DFT results

compound  space group  theory  result
Zr2MnFe3  P63/mmc  r2SCAN meta-GGA  (ρλ)_max (worst transport axis) 30.5 ×10⁻¹⁶ Ω m²; degree of transport spin polarisation 27 %
Zn<sub>10</sub>MgCa  Pmmm  r2SCAN meta-GGA  (ρλ)_max (worst transport axis) 15.9 ×10⁻¹⁶ Ω m²